Simulation summary

- LaGe (Pnma): HSE06 hybrid DFT average DOS within approximately ±0.4 eV of the Fermi level 0.603 states/eV per atom
- Sc$_{3}$RuAl$_{3}$Sn$_{2}$ (P$\bar{6}$2m): r²SCAN+SOC average DOS within approximately ±0.4 eV of the Fermi level 0.286 states/eV per atom
- YFBr$_{2}$ (Immm), 2D form, 4 layers: r²SCAN+D3(BJ) VBM depth below vacuum 7.78 eV
- Sr3Ta2TiO9 (P-3m1), neutral Sr vacancy (site 1 of 2), 45-atom cell, from the pure elements: r2SCAN meta-GGA formation energy 1.83 eV